Simulation summary

Cu2CoGeO5 [C2/m]
functional: DFT (PBEsol)
net magnetic moment μ: 0.32 μB per atom

BaCoTe2O8 [C2/m], (100) surface, 12.7 Å film
functional: HLE16
net magnetic moment μ: 0.26 μB per atom

orthorhombic Co-Ni compound Co4Ni3 (100) surface [Immm, No. 71], thickness t = 4.9 Å
functional: r2SCAN meta-GGA
net magnetic moment μ: 1.45 μB per atom

Co-Pt compound CoPt4, thin (10-11)-oriented layer, approximately 7 Å thick, {733} in cubic notation, with iridium replacing the outermost platinum
functional: DFT (PBEsol)
net magnetic moment μ: 0.57 μB per atom

Co3Pt2Ni4 [C2/m], (100) surface, 11.4 Å film
functional: r2SCAN meta-GGA
net magnetic moment μ: 1.10 μB per atom

orthorhombic Ti-Ag-Au compound Ti4Ag5Au [Amm2, No. 38]
functional: N12
net magnetic moment μ: 0.11 μB per atom

tetragonal Hf-Ni-Ag compound Hf2NiAg3 (110) surface [P4mm, No. 99], thickness t = 7.2 Å
functional: AM05
net magnetic moment μ: 0.00 μB per atom

orthorhombic CaVO3 [Pnma], (100) surface, 8.0 Å film
functional: r²SCAN+D3(BJ)
net magnetic moment μ: 0.20 μB per atom

Pt-Ni compound Pt3Ni, thin (100)-oriented layer, slab thickness of about 8 Å
functional: DFT (PBEsol)
net magnetic moment μ: 0.31 μB per atom

CuAgSn2Zn2Mn2Se8 [C2]
functional: OFR2
net magnetic moment μ: 0.53 μB per atom

tetragonal Co-Cu-Ga compound Co5CuGa4 (110) surface [P4/mmm, No. 123], thickness t = 4.0 Å
functional: HSE12s
net magnetic moment μ: 0.95 μB per atom

PuAs [Fm-3m]
functional: HSE06 hybrid DFT
net magnetic moment μ: 2.50 μB per atom
expt.: saturation moment per atom 0.335 μB

MnRu2RhGa2 [C2/m]
functional: AM05
remark: not the ground state
net magnetic moment μ: 0.50 μB per atom

Hf6Sb2As, thin (10-10)-oriented layer, ~13 Å thick, indexed on the ordered crystal's axes, outermost Hf replaced by Ti
functional: HISS
net magnetic moment μ: 0.32 μB per atom

ScTiCo2 [P4/mmm], (110) surface, 6.3 Å film
functional: DFT-LDA
remark: doubtful
net magnetic moment μ: 0.00 μB per atom

Gd2CoAl4Ge2 [I4/mmm]
functional: r2SCAN meta-GGA
net magnetic moment μ: 1.58 μB per atom